Formula & System & Theory & Remark & d33,f piezo coefficient of a clamped thin film (c-axis direction) [pm/V] \\
\hline
HfO2:(La,V) in the polar Pca2₁ phase, on 6.25% and 6.25% of cation sites respectively & zero stress, single Hf28La2V2O64 SQS, single domain, axis 1 ∥ long axis, axis 3 ∥ P (fluorite reference) & r2SCAN & not checked against measurements; functionals disagree widely & -2.32 \\
wurtzite ZnS with Cd on 50% of the cation sites & stress-free, one quasi-random Zn24Cd24S48 cell, single domain & r2SCAN & not checked against measurements & 2.87 \\